DFT results

[r2SCAN+U] double perovskite RuNiLa2O6: n(La 5d) per atom summed over filled states = 1.1, occupied La 5d band centre relative to the VBM = -4.54 eV, n(La 4f) per atom summed over filled states = 0.2, occupied La 4f band centre relative to the VBM = -3.43 eV, n(Ni 3d) per atom summed over filled states = 8.2, occupied Ni 3d band centre relative to the VBM = -4.25 eV
[r2SCAN+rVV10] C18H16FeNO3Re in P-1: n(N 2p) per atom summed over filled states = 3.6, occupied N 2p band centre relative to the VBM = -5.21 eV, n(H 1s) per atom summed over filled states = 0.7, occupied H 1s band centre relative to the VBM = -6.55 eV, n(Re 5d) per atom summed over filled states = 4.0, occupied Re 5d band centre relative to the VBM = -5.97 eV
[r2SCAN] Sn4Cu2Sr3 in C2/m: n(Cu 3d) per atom summed over filled states = 9.8, occupied Cu 3d band center relative to the Fermi level = -2.87 eV, n(Sn 5s) per atom summed over filled states = 1.6, occupied Sn 5s band center relative to the Fermi level = -7.28 eV, n(Sn 5p) per atom summed over filled states = 3.5, occupied Sn 5p band center relative to the Fermi level = -2.01 eV
[r2SCAN+rVV10] ZrHf3S8 in R-3m: n(Hf 5d) per atom summed over filled states = 2.6, n(Zr 4d) per atom summed over filled states = 2.6, n(S 3p) per atom summed over filled states = 4.6, occupied S 3p band centre relative to the VBM = -2.38 eV